At the r2SCAN on HSE06 geometries level, a Mo–Ga defect pair ($\mathrm{Mo_{In}}$–$\mathrm{Ga_{In}}$) in c-In$_2$O$_3$ (charge +2, spin 1/2, on the In site with 6 O at a mean 2.19 Å and the In site with 6 O at a mean 2.19 Å, about C1 symmetry, nucleus: In with 6 O at 2.12 to 2.29 Å, 3.38 Å from the atom with the most spin) (remark: the isotropic part lacks core polarization) shows an isotropic hyperfine coupling constant a$_{iso}$ for ¹¹⁵In of 257 MHz and an axial hyperfine parameter b for indium-115 (with A∥ = a + 2b) of 4.77 MHz.